Calculated properties

When Al$_{3}$BN$_{4}$ in Cm, No. 8 is calculated with r²SCAN, the bulk modulus is 230 GPa.

We ran r²SCAN on thortveitite-type Mg$_{2}$As$_{2}$O$_{7}$ and found that its bulk modulus is 114 GPa.

When Pt2NiGe in I4/mcm is calculated with r²SCAN, the bulk modulus is 210 GPa.

We ran r²SCAN on ordered Ba$_{0.25}$Sr$_{0.75}$TiO$_{3}$ in P4/mmm, No. 123 and found that its bulk modulus is 187 GPa.

We ran r²SCAN on LaCO in C2/m and found that its bulk modulus is 89 GPa.

When LaTaON$_{2}$ in Fmmm, No. 69 is calculated with r²SCAN, the bulk modulus is 226 GPa.

We ran r²SCAN on Gd$_{5}$Pt$_{3}$ in P6$_{3}$/mcm, No. 193 and found that its bulk modulus is 74 GPa.

We ran r²SCAN on LaNb$_{4}$O$_{6}$ in P4/mmm, No. 123 (remark: In frozen waves, with the same functional and other k-points, the mode nearest to the one at 116 cm⁻¹ lies at 137, so that frequency is doubtful) and found that its bulk modulus is 214 GPa.

When Sr$_{2}$Nb$_{2}$O$_{7}$ in Cmcm, No. 63 is calculated with r²SCAN, the bulk modulus is 124 GPa.

We ran r²SCAN on ordered GeSe$_{0.2}$S$_{0.8}$ in C2/m, No. 12 and found that its bulk modulus is 56 GPa.

When LaNiSb2 in P4/nmm is calculated with r²SCAN, the bulk modulus is 73 GPa.

When tetragonal perovskite SrTaO$_{2}$N is calculated with r²SCAN (remark: In frozen waves, with the same functional and other k-points, the mode nearest to the one at 62i cm⁻¹ lies at 44i, so that frequency is doubtful), the bulk modulus is 192 GPa.

We ran r2SCAN+U on SrV$_{6}$O$_{11}$ in Cmcm, No. 63 (remark: In frozen waves, with the same functional and other k-points, the mode nearest to the one at 644i cm⁻¹ lies at 509i, so that frequency is doubtful; In frozen waves, with the same functional and other k-points, the mode nearest to the one at 613i cm⁻¹ lies at 509i, so that frequency is doubtful; In frozen waves, with the same functional and other k-points, the mode nearest to the one at 311i cm⁻¹ lies at 245i, so that frequency is doubtful; In frozen waves, with the same functional and other k-points, the mode nearest to the one at 309i cm⁻¹ lies at 245i, so that frequency is doubtful) and found that its bulk modulus is 197 GPa.

When Ba3GeO5 in R3m is calculated with r²SCAN, the bulk modulus is 73 GPa.

We ran r²SCAN on Ba3SrTi4O12 in I4mm and found that its bulk modulus is 121 GPa.

When ordered SrHf$_{0.5}$Zr$_{0.5}$O$_{3}$ in Fm$\bar{3}$m, No. 225 is calculated with r²SCAN, the bulk modulus is 170 GPa.

When NbMoO$_{4}$ in Cmmm, No. 65 is calculated with r2SCAN+U, the bulk modulus is 218 GPa.

We ran r2SCAN+U on MoSi2O6 in C2/c and found that its bulk modulus is 110 GPa.

When Ca4SnS5 in I4/mmm is calculated with r²SCAN, the bulk modulus is 61 GPa.

When Gd$_{2}$Ni$_{2}$O$_{5}$ in P4/mmm, No. 123 is calculated with r2SCAN+U, the bulk modulus is 140 GPa.

We ran r²SCAN on Sr2Cu3O5 in Immm and found that its bulk modulus is 126 GPa.

We ran r2SCAN+U on BaVF$_{4}$ in Cmcm, No. 63 and found that its bulk modulus is 43 GPa.

We ran r²SCAN on Bi$_{3}$InO$_{7}$ in C222$_{1}$, No. 20 and found that its bulk modulus is 117 GPa.

We ran r2SCAN+rVV10 on beta-SnS in Cmcm, No. 63 and found that its bulk modulus is 36 GPa. When SnS (alpha) is measured, the bulk modulus is 36.6 GPa.